DFT results

Formula	Symmetry	Case	Functional	Result	experimental value
tetragonal Pb3ZrSn2O9	P4/mmm, #123	on the lattice of Pb3ZrTi2O9	LDA	mean distance to the nearest neighbour 2.140 Å; mean distance from the Sn site to its 6 nearest neighbours 1.981 Å	-
trigonal Ge5Si2C	P3m1, #156	-1.5% uniaxial strain along [11-20]	GGA-PBEsol	lattice constant a 3.781 Å; lattice constant c 12.56 Å; density 4.653 g/cm³; mean distance to the nearest neighbour 2.251 Å; shortest distance from C to its first shell of neighbours 2.013 Å; longest distance from C to its first shell of neighbours 2.271 Å	-
orthorhombic InBAsSb	Pmm2, #25	-	LAK	computed band gap 0.00 eV	-
ScTeCl	-	sheet	r²SCAN	ionization potential 7.26 eV	-
orthorhombic WSiC2	Pmn21, #31	-	GGA-PBEsol	lattice constant a 3.083 Å; lattice constant b 6.635 Å; lattice constant c 4.490 Å; density 8.532 g/cm³; mean distance to the nearest neighbour 1.908 Å; shortest distance from C to its first shell of neighbours 1.875 Å	-
cubic NaO3F	P213, #198	-	GGA-PBEsol	elastic constant C44 14.39 GPa; Poisson's ratio (Hill average) 0.335; longitudinal speed of sound in a polycrystal 4.098 km/s; transverse speed of sound in a polycrystal 2.043 km/s; elastic Debye temperature 298.3 K	-
cubic Hf5SiN8	F-43m, #216	-	GGA-PBEsol	electron effective mass 0.25 m_e	-
YNiO3	Pnma	-	r²SCAN	largest spin moment on one atom 0.961 μB	YNiO3 (phase not stated): ordered moment 1.4 μB (for Ni, Ni2+ site, expanded octahedra, neutron diffraction)
orthorhombic InAg3O2	Pmma, #51	-	GGA-PBE	volume 20.0 Å³/atom	-
trigonal MgZn3O4	P3m1, #156	-	GGA-PBEsol	lattice constant a 3.251 Å; lattice constant c 10.37 Å; density 4.978 g/cm³; mean distance to the nearest neighbour 1.973 Å; shortest distance from O to its first shell of neighbours 1.962 Å; longest distance from O to its first shell of neighbours 1.986 Å	-
rhombohedral Ga4P3As	R-3m, #166	-	GFN1-xTB (tight binding)	volume 18.8 Å³/atom	-
Ga2AlNAs2	P3m1	-1.5% biaxial strain in the (0001) plane	TPSS	density of states within about 0.2 eV of the Fermi level 0.102 states/eV per atom	-